[HSE06 + SOC] AlAs0.125Sb0.875/In0.125Al0.875Sb on Al0.75Ga0.25Sb(001): electron barrier from the first layer into the second = 0.0974 eV, hole barrier from the first layer into the second = -0.123 eV, computed first layer's gap = 1.44 eV, computed second layer's gap = 1.42 eV
[a dielectric-dependent hybrid + SOC] KTaO₃/Ba₀.₅Pb₀.₅TiO₃ interface, (001) orientation, at the in-plane lattice constant of KTaO₃ (remark: this method failed a lab check: barrier for electrons): electron barrier from the first layer into the second = -0.224 eV
[a dielectric-dependent hybrid + SOC] K₀.₅Na₀.₅Ta₀.₅Nb₀.₅O₃/Y₀.₅Bi₀.₅ScO₃ interface, (001) orientation, at the in-plane lattice constant of SrTiO₃ (remark: this method failed a lab check: barrier for electrons): electron barrier from the first layer into the second = 1.72 eV
[HSE06 + SOC] Al₀.₉₃₇₅Ga₀.₀₆₂₅As₀.₈₇₅P₀.₁₂₅/AlGaAs (18.75% Al) interface, (110) orientation, at the in-plane lattice constant of GaAs: electron barrier from the first layer into the second = 0.0395 eV, hole barrier from the first layer into the second = -0.486 eV, computed first layer's gap = 1.98 eV, computed second layer's gap = 1.53 eV
[HSE06 + SOC] AlGaN (18.75% Al)/GaN interface, (0001) orientation, at the in-plane lattice constant of Al₀.₈₁₂₅Ga₀.₁₈₇₅N: electron barrier from the first layer into the second = -0.219 eV, computed first layer's gap = 3.68 eV, computed second layer's gap = 3.31 eV
[HSE06 + SOC] AlGaN (31.25% Al)/AlGaN (75% Al) interface, (0001) orientation, at the in-plane lattice constant of GaN: electron barrier from the first layer into the second = 0.557 eV, computed first layer's gap = 3.80 eV, computed second layer's gap = 4.54 eV
[HSE06 + SOC] Si0.71875Ge0.28125/Si0.25Ge0.75 on Si(001): electron barrier from the first layer into the second = 0.185 eV, hole barrier from the first layer into the second = -0.492 eV, computed first layer's gap = 0.915 eV, computed second layer's gap = 0.608 eV
[a dielectric-dependent hybrid + SOC] β-(In₀.₁₂₅Ga₀.₈₇₅)₂O₃/β-Al₀.₅In₀.₅GaO₃ interface, (001) orientation, at the in-plane lattice constant of β-Ga₂O₃: electron barrier from the first layer into the second = 0.117 eV, computed first layer's gap = 4.86 eV, computed second layer's gap = 4.81 eV
[HSE06 + SOC] ZnCdSe (56.25% Zn)/Zn₀.₄₃₇₅Cd₀.₁₈₇₅Mg₀.₃₇₅Se interface, (001) orientation, at the in-plane lattice constant of Zn₀.₆₂₅Cd₀.₃₇₅Se: electron barrier from the first layer into the second = 0.346 eV, hole barrier from the first layer into the second = 0.323 eV, computed first layer's gap = 1.80 eV, computed second layer's gap = 2.47 eV
[HSE06 + SOC] InGaAs (75% In)/InGaAs (68.75% In) interface, (001) orientation, at the in-plane lattice constant of In₀.₇₅Ga₀.₂₅As: electron barrier from the first layer into the second = 0.0148 eV, hole barrier from the first layer into the second = -0.0261 eV, computed first layer's gap = 0.423 eV, computed second layer's gap = 0.412 eV
[a dielectric-dependent hybrid + SOC] β-AlGaO3/β-Al1.5In0.25Ga0.25O3 on β-Ga2O3(−201): electron barrier from the first layer into the second = 0.199 eV, computed first layer's gap = 6.05 eV, computed second layer's gap = 6.25 eV
[a dielectric-dependent hybrid + SOC] β-Al₀.₅In₀.₅GaO₃/β-AlIn₀.₅Ga₀.₅O₃ interface, (2̄01) orientation, at the in-plane lattice constant of β-AlIn₀.₅Ga₀.₅O₃: electron barrier from the first layer into the second = 0.193 eV, computed first layer's gap = 4.76 eV, computed second layer's gap = 5.14 eV
[HSE06 + SOC] In₀.₆₈₇₅Ga₀.₃₁₂₅As₀.₅P₀.₅/InAlAs (43.75% In) interface, (001) orientation, at the in-plane lattice constant of InP: electron barrier from the first layer into the second = 0.473 eV, hole barrier from the first layer into the second = 0.109 eV, computed first layer's gap = 0.945 eV, computed second layer's gap = 1.53 eV
[HSE06 + SOC] InGaAs (31.25% In)/InAlAs (50% In) interface, (001) orientation, at the in-plane lattice constant of InP: electron barrier from the first layer into the second = 0.488 eV, hole barrier from the first layer into the second = 0.353 eV, computed first layer's gap = 0.589 eV, computed second layer's gap = 1.43 eV
[HSE06 + SOC] InGaP (75% In)/InGaAs (56.25% In) interface, (001) orientation, at the in-plane lattice constant of InP: electron barrier from the first layer into the second = -0.375 eV, hole barrier from the first layer into the second = -0.362 eV, computed first layer's gap = 1.34 eV, computed second layer's gap = 0.601 eV
[a dielectric-dependent hybrid + SOC] NaTaO₃/AgTa₀.₅Nb₀.₅O₃ interface, (001) orientation, at the in-plane lattice constant of SrTiO₃ (remark: this method failed a lab check: barrier for electrons): electron barrier from the first layer into the second = -0.707 eV
[HSE06 + SOC] Si0.84375Ge0.15625/Si0.96875Sn0.03125 on Si(110): electron barrier from the first layer into the second = -0.0683 eV, hole barrier from the first layer into the second = 0.0227 eV, computed first layer's gap = 0.993 eV, computed second layer's gap = 0.948 eV
[HSE06 + SOC] GaAs/AlGaAs (93.75% Al) interface, (001) orientation, at the in-plane lattice constant of GaAs: electron barrier from the first layer into the second = 0.118 eV, hole barrier from the first layer into the second = 0.546 eV, computed first layer's gap = 1.30 eV, computed second layer's gap = 1.97 eV
[HSE06 + SOC] AlGaSb (93.75% Al)/In₀.₇₅Ga₀.₂₅As₀.₈₇₅Sb₀.₁₂₅ interface, (001) orientation, at the in-plane lattice constant of AlSb (remark: a layer has next to no gap): electron barrier from the first layer into the second = -1.43 eV, hole barrier from the first layer into the second = -0.0347 eV, computed first layer's gap = 1.50 eV, computed second layer's gap = 0.0281 eV
[HSE06 + SOC] InAlP (68.75% In)/In₀.₃₇₅Al₀.₆₂₅As₀.₁₂₅P₀.₈₇₅ interface, (001) orientation, at the in-plane lattice constant of In₀.₆₈₇₅Al₀.₃₁₂₅P: electron barrier from the first layer into the second = -0.165 eV, hole barrier from the first layer into the second = 0.00144 eV, computed first layer's gap = 2.10 eV, computed second layer's gap = 1.94 eV
[HSE06 + SOC] InGaAs (12.5% In)/GaAs interface, (110) orientation, at the in-plane lattice constant of In₀.₁₂₅Ga₀.₈₇₅As: electron barrier from the first layer into the second = 0.0903 eV, hole barrier from the first layer into the second = -0.00479 eV, computed first layer's gap = 1.05 eV, computed second layer's gap = 1.14 eV
[HSE06 + SOC] In₀.₁₈₇₅Al₀.₁₂₅Ga₀.₆₈₇₅As₀.₀₆₂₅P₀.₉₃₇₅/In₀.₃₁₂₅Ga₀.₆₈₇₅As₀.₈₁₂₅P₀.₁₈₇₅ interface, (001) orientation, at the in-plane lattice constant of GaAs: electron barrier from the first layer into the second = -0.362 eV, hole barrier from the first layer into the second = -0.445 eV, computed first layer's gap = 1.90 eV, computed second layer's gap = 1.09 eV
[HSE06 + SOC] SiGe (3.125% Ge)/SiSn (3.125% Sn) interface, (001) orientation, at the in-plane lattice constant of Si: electron barrier from the first layer into the second = -0.0188 eV, hole barrier from the first layer into the second = -0.108 eV, computed first layer's gap = 1.10 eV, computed second layer's gap = 0.971 eV
[HSE06 + SOC] Hg0.6875Mg0.3125S/ZnS0.1875Se0.8125 on GaAs(001): electron barrier from the first layer into the second = 1.26 eV, hole barrier from the first layer into the second = -0.153 eV, computed first layer's gap = 1.29 eV, computed second layer's gap = 2.40 eV
[HSE06 + SOC] Al0.25Ga0.75As0.4375Sb0.5625/AlAs0.125Sb0.875 on Al0.25Ga0.75As0.4375Sb0.5625(001): electron barrier from the first layer into the second = 0.164 eV, hole barrier from the first layer into the second = 0.0455 eV, computed first layer's gap = 1.02 eV, computed second layer's gap = 1.23 eV
[HSE06 + SOC] InAs0.75Sb0.25/GaP0.0625Sb0.9375 on InAs0.875Sb0.125(001): electron barrier from the first layer into the second = 0.715 eV, hole barrier from the first layer into the second = -0.315 eV, computed first layer's gap = 0.0578 eV, computed second layer's gap = 0.457 eV
[HSE06 + SOC] In₀.₁₈₇₅Al₀.₁₂₅Ga₀.₆₈₇₅As/Al₀.₅Ga₀.₅As₀.₆₂₅Sb₀.₃₇₅ interface, (001) orientation, at the in-plane lattice constant of GaAs: electron barrier from the first layer into the second = 0.339 eV, hole barrier from the first layer into the second = -0.292 eV, computed first layer's gap = 1.23 eV, computed second layer's gap = 1.28 eV
[HSE06 + SOC] GeSn (12.5% Sn)/SiGe (93.75% Ge) interface, (001) orientation, at the in-plane lattice constant of Si₀.₂₅Ge₀.₇₅: electron barrier from the first layer into the second = 0.117 eV, hole barrier from the first layer into the second = 0.321 eV, computed second layer's gap = 0.778 eV
[HSE06 + SOC] In0.1875Al0.6875Ga0.125P/Al0.125Ga0.875As0.3125P0.6875 on GaAs(001): electron barrier from the first layer into the second = 0.234 eV, hole barrier from the first layer into the second = -0.523 eV, computed first layer's gap = 1.99 eV, computed second layer's gap = 1.70 eV
[HSE06 + SOC] Al0.0625Ga0.9375As0.375P0.625/In0.0625Al0.9375As0.125P0.875 on GaAs(110): electron barrier from the first layer into the second = -0.285 eV, hole barrier from the first layer into the second = 0.601 eV, computed first layer's gap = 1.73 eV, computed second layer's gap = 2.05 eV
[HSE06 + SOC] Hg₀.₃₁₂₅Zn₀.₆₈₇₅Se₀.₃₇₅Te₀.₆₂₅/ZnMgTe (37.5% Zn) interface, (001) orientation, at the in-plane lattice constant of CdS₀.₅Te₀.₅: electron barrier from the first layer into the second = 1.21 eV, hole barrier from the first layer into the second = 0.407 eV, computed first layer's gap = 0.896 eV, computed second layer's gap = 2.52 eV
[HSE06 + SOC] Al₀.₀₆₂₅Ga₀.₉₃₇₅As₀.₉₃₇₅Sb₀.₀₆₂₅/InAlAs (37.5% In) interface, (001) orientation, at the in-plane lattice constant of AlAs₀.₆₂₅Sb₀.₃₇₅: electron barrier from the first layer into the second = 0.409 eV, hole barrier from the first layer into the second = 0.492 eV, computed first layer's gap = 0.771 eV, computed second layer's gap = 1.67 eV